Computed values

Within rev-vdW-DF2, Cd3Sn5O8 (Fmm2) is found to have a lattice constant a of 11.06 Å, a lattice constant b of 11.10 Å, a lattice constant c of 9.203 Å, a density of 6.223 g/cm³ and a mean distance to the nearest neighbour of 2.193 Å.